Calculations on Dy$_5$Tl$_3$ (space group I4/mcm) with DFT (r2SCAN) yield a mean interband ε2 from 800 to 2500 nm of 37.
With DFT (r2SCAN), we obtain for PtAuZn$_2$ (space group I4/mmm) an absorption of a small sphere in water (400 to 700 nm) of 24 μm²/μm³ and an absorption of a small sphere in water (700 to 1350 nm) of 3.9 μm²/μm³.
Calculations on La$_6$As$_2$P$_3$Se (space group C2/m) with r²SCAN+rVV10 yield a shear modulus of 46.2 GPa, a Young's modulus of 115 GPa, a Poisson ratio of 0.25, a density of 5.65 g/cm³, a hydrostatic bulk modulus of 76.5 GPa and a universal anisotropy index of 0.88.
Calculations on Sc6Ir5Ag (space group Immm) with DFT (r2SCAN) yield a mean Bader basin volume (Sc) of 9.8 Å³, a mean Bader basin volume (Ir) of 25.0 Å³ and a mean Bader basin volume (Ag) of 20.6 Å³.
Calculations on LaIr$_4$In$_2$Ge$_4$ (space group I-42m) with DFT (r2SCAN) yield an interband ε2 (0.5 eV) of 3.7, an interband ε2 (0.75 eV) of 2.8, an interband ε2 (1 eV) of 5.4, an interband ε2 (1.25 eV) of 8.9, an interband ε2 (1.5 eV) of 11 and an interband ε2 (2 eV) of 10.
With DFT (r2SCAN), we obtain for Co2Te3 (space group R-3c) a log moment slope with log volume of 2.09 and a hydrostatic bulk modulus of 73.2 GPa.
With DFT (r2SCAN), we obtain for Mg$_2$Au$_4$GaSn (space group R-3m) a states at Fermi level with spin-orbit coupling of 0.27 per eV per atom.
Calculations on La2NiRh3As4 (space group P-4m2) with DFT (r2SCAN) yield a field gradient Vzz (La) of -1.23 ×10²¹ V/m², a field gradient's asymmetry (La) of 0.05, a quadrupole coupling size (La) of 6.14 MHz, a highest NQR line (La) of 1.31 MHz, a field gradient Vzz (Ni) of 0.41 ×10²¹ V/m² and a field gradient's asymmetry (Ni) of 0.00.